Computed values

## low-density non-crystalline InGaZnO4 (mass density 4.75 g/cm³), O atom (of a hydroxyl; neighbours Zn at 2.09 Å (which has 4 O), Zn at 2.11 Å (4 O), In at 2.26 Å (6 O); H at 0.975 Å; 0.98 Å from the defect) at interstitial H (charge +1; as a hydroxyl; nearest metals Zn at 2.4 Å, In at 2.5 Å, Zn at 2.6 Å, Ga at 3.3 Å and Ga at 3.7 Å)
HSE06 ΔSCF on r2SCAN geometries results
remark: a learned potential made the glass; without the cell's charged background, about 0.2 eV higher per unit of positive charge
core-level O 1s binding-energy shift (relative to its element's mean in the defect-free film): 1.53 eV